| Formula | Space group | Functional | Total-energy difference E − E_R3m [meV per atom] |
|---|---|---|---|
| Mg2STe | P3m1 | DFT (r2SCAN) | -6.92 |
| monoclinic InSe | - | rev-vdW-DF2 | 9.75 |